Formula & Space group & Theory & Result & observed \\
\hline
LiAgGa$_{2}$ & #10 & DFT-r2SCAN & crystallographic density D$_{x}$ 6.596 g cm⁻³; mean nearest-neighbour distance 2.743 Å; unit-cell edge length a 4.947 Å; length of lattice vector b 5.562 Å; c 7.158 Å; angle between the a and c axes of the conventional cell 102.8 degrees & - \\
Na$_{2}$PO$_{8}$F & #143 & DFT-PBEsol & crystallographic density D$_{x}$ 1.716 g cm⁻³; mean nearest-neighbour distance 1.595 Å; unit-cell edge length a 6.246 Å; c 6.413 Å; mean distance d$_{avg}$ of the 4 nearest atoms from the F site 2.449 Å & - \\
hcp tantalum & - & DFT-PBEsol & crystallographic density D$_{x}$ 16.55 g cm⁻³; mean nearest-neighbour distance 2.873 Å; unit-cell edge length a 2.873 Å; c 5.079 Å; closest interatomic contact involving tantalum 2.873 Å & Ta (bcc, Im-3m): density = 16.66 g/cm³ (298 K) \\
niobium & #225 & DFT-PBE & crystallographic density D$_{x}$ 8.271 g cm⁻³; mean nearest-neighbour distance 2.977 Å; unit-cell edge length a 4.210 Å; closest interatomic contact involving niobium 2.977 Å & Nb (Im-3m): density = 8.57 g/cm³ (at STP) \\